SnSi5C6 (P3m1), +2.25% biaxial strain in the (0001) plane, other dimensions held by PET-OMat-S (machine-learned potential) -> energy relative to the unstrained structure 16.45 meV per atom, mean in-plane stress σ∥ (positive = tensile) 9.789 GPa